Computed values

When a Ga atom (bonded to 4 O; to 5 O without the defect; 2.44 Å from the defect) at interstitial H (charge -1; as a hydroxyl; nearest metals Ga at 2.3 Å, Ga at 2.4 Å, Ga at 3.0 Å, Ga at 3.0 Å and Ga at 3.1 Å) in reduced-density amorphous InGaZnO₄ (ρ = 5.53 g cm⁻³) is calculated with DFT-r2SCAN (remark: not checked against measurements; a learned potential made the glass; metals trap two of the electrons, and in HSE06 such forms are almost never as stable as charge +1; includes a lasting rearrangement of the glass; without the cell's charged background, about 0.2 eV higher per unit of positive charge; with the core hole its sign may differ), the Ga 1s binding energy shift in the initial-state approximation, relative to the Ga mean in the pristine film is 0.24 eV and the initial-state Ga 1s core-level shift (CLS) from the same atom's binding energy in the pristine structure is 0.71 eV.